Calculated properties

## tetragonal IrNiSrGe$_2$ (#119), 193Ir Mössbauer spectrum
r2SCAN results
Ir Mössbauer ΔE$_Q$: -1.12 mm/s
main component V$_{zz}$ of the EFG tensor at Ir: -7.23 ×10²¹ V/m²
η$_Q$(Ir): 0.00

## MgRu2O6 (P321)
r2SCAN results
rms thermal displacement of Mg atoms parallel to c at 298 K: 0.075 Å
Mg RMS displacement ⊥ c at 298 K: 0.061 Å
rms thermal displacement of Ru atoms parallel to c at 298 K: 0.049 Å
Ru RMS displacement ⊥ c at 298 K: 0.048 Å
rms thermal displacement of O atoms parallel to c at 298 K: 0.068 Å
O RMS displacement ⊥ c at 298 K: 0.065 Å

## eta-carbide-type Pd$_2$Zr$_4$O
r2SCAN results
Drude plasma frequency: 1.49 eV
r.m.s. Fermi speed: 1.61 ×10⁵ m/s
interconnect figure of merit ρλ: 38.5 ×10⁻¹⁶ Ω m²

## tetragonal RhNi$_2$Co (#139)
r2SCAN with spin–orbit coupling results
orbital contribution to the Rh magnetic moment with spins oriented along the c axis: 0.072 μB
orbital contribution to the Rh magnetic moment with spins oriented along the a axis: 0.069 μB

## monoclinic PtRhRu$_4$ (#12)
r2SCAN results
main component V$_{zz}$ of the EFG tensor at Pt: 1.85 ×10²¹ V/m²
η$_Q$(Pt): 0.19

## monoclinic Cs$_8$Br$_3$Cl$_4$ (#12)
r2SCAN+rVV10 shifted to the HSE06 gap results
calculated onset energy in excess of the band gap E$_g$: 0.20 eV
absorption threshold for vertical transitions at α = 10 μm⁻¹: 0.93 eV
direct absorption coefficient at 589 nm: 4.7 per μm
ideal solar cell efficiency for a 0.5 μm thick absorber with direct absorption only: 12.6 %

## hexagonal Na$_2$Se$_2$ (#194)
HSE06 with spin–orbit coupling results
undoped electrical conductivity over relaxation time along the a axis at 600 K: 1.2e-05 ×10¹⁸ per Ω m s
ratio of c-axis electrical conductivity to relaxation time at 600 K without doping: 2.2e-05 ×10¹⁸ per Ω m s

## tetragonal PtPd$_2$Ir (#99)
r2SCAN with spin–orbit coupling results
magnetic anisotropy constant K: 3.47 MJ/m³
magnetic anisotropy energy (MAE): 1.3 meV per magnetic atom
anisotropy field: 33 T
magnetic hardness parameter √(K/(μ₀M_s²)): 7.92
upper limit of the energy product: 14 kJ/m³

## orthorhombic AuPdRhHf (#47)
r2SCAN results
main component V$_{zz}$ of the EFG tensor at Hf: -2.35 ×10²¹ V/m²
η$_Q$(Hf): 0.92
Hf quadrupolar coupling constant C$_Q$ (absolute value): 191 MHz

## a-Sc$_{0.7}$Al$_{0.3}$O$_{1.5}$/Si stack
r2SCAN results
remark: a learned potential made the glass; this method failed its lab check
density of the dielectric: 3.483 g/cm^3
ε$_∞$ of the gate dielectric: 3.746

## 57R-SiC
r2SCAN results
ordinary refractive index: 2.562
refractive index n$_c$ (E ∥ c): 2.599
experiment: SiC (moissanite, hexagonal, P63mc): refractive index 2.69 (single crystal, at 589 nm, along c); SiC (α, P63mc): refractive index 2.654 (in the basal plane, 298 K)

## P-4m2 Si3Ge(112) [diamond structure (110)] on I-42d CuAlS2(110)
r2SCAN+rVV10 with HSE06 band edges results
remark: not checked against measurements
CBO (Si$_3$Ge relative to CuAlS$_2$): -0.72 eV

## monoclinic NpSc$_2$AuO$_8$ (#12), 197Au Mössbauer spectrum
r2SCAN results
Au Mössbauer ΔE$_Q$: 0.22 mm/s
main component V$_{zz}$ of the EFG tensor at Au: 1.92 ×10²¹ V/m²
η$_Q$(Au): 0.81

## FeCu2Al3 (P4/mmm)
r2SCAN with spin–orbit coupling results
orbital contribution to the Fe magnetic moment with spins oriented along the c axis: 0.024 μB
orbital contribution to the Fe magnetic moment with spins oriented along the a axis: 0.024 μB

## La2AgCuO2Se2 (P-4m2)
GW (G₀W₀@r2SCAN) results
calculated min. direct gap: 2.53 eV
calculated fundamental gap including spin–orbit effects: 2.46 eV
calculated SOC-corrected minimum direct gap: 2.46 eV

## calcite-type VBO$_3$ (#167)
GW (G₀W₀@r2SCAN) results
calculated min. direct gap: 1.47 eV
calculated fundamental gap including spin–orbit effects: 1.40 eV

## hexagonal Sn$_2$In$_3$PtY$_3$ (#189)
r2SCAN results
main component V$_{zz}$ of the EFG tensor at Pt: -1.88 ×10²¹ V/m²
η$_Q$(Pt): 0.00

## K2AuInI6 (R3), 197Au Mössbauer spectrum
r2SCAN+rVV10 results
Au Mössbauer ΔE$_Q$: 4.54 mm/s
main component V$_{zz}$ of the EFG tensor at Au: 42.8 ×10²¹ V/m²
η$_Q$(Au): 0.00

## La2AuAl (P4/mmm)
r2SCAN results
main component V$_{zz}$ of the EFG tensor at Au: -0.71 ×10²¹ V/m²
η$_Q$(Au): 0.00

## cubic NbHf$_3$O (#221), neutral missing niobium atom, at the Nb-rich extreme
r2SCAN results
unrelaxed defect formation energy: 3.17 eV

## tetragonal Al$_2$Ir$_2$CoFeHf$_2$ (#115)
r2SCAN with spin–orbit coupling results
orbital contribution to the Co magnetic moment with spins oriented along the c axis: 0.038 μB
orbital contribution to the Co magnetic moment with spins oriented along the a axis: 0.037 μB

## monoclinic Ni$_5$Fe$_2$Zr$_2$ (#12)
r2SCAN with spin–orbit coupling results
local orbital moment on Zr with [0.42 0 1] as the spin quantisation axis: -0.006 μB
local orbital moment on Fe with [0.42 0 1] as the spin quantisation axis: 0.062 μB
m$_{orb}$(Zr) for M ∥ b: -0.010 μB
m$_{orb}$(Fe) for M ∥ b: 0.052 μB

## SnGe7Te8 (R3m), In on Sn's site, in the growth that favours it most
r2SCAN+rVV10 with HSE06 band edges results
defect formation energy at mid-gap: 0.21 eV

## Mn4P6N12S (I-43m)
r2SCAN results
one-dimensional rms displacement of Mn atoms at 0 K: 0.044 Å
one-dimensional rms displacement of P atoms at 0 K: 0.037 Å
one-dimensional rms displacement of N atoms at 0 K: 0.051 Å
one-dimensional rms displacement of S atoms at 0 K: 0.050 Å